Simulation summary

We ran DFT (PBEsol) on As3LaMg2Zn (P6_3/mmc) and found that its electron band mass is 0.42 m0. We ran DFT (r2SCAN) on O4PdRe (P2_1/c) and found that its electronic density of states near the Fermi level (within about 0.4 eV) is 0.397 states/eV per atom.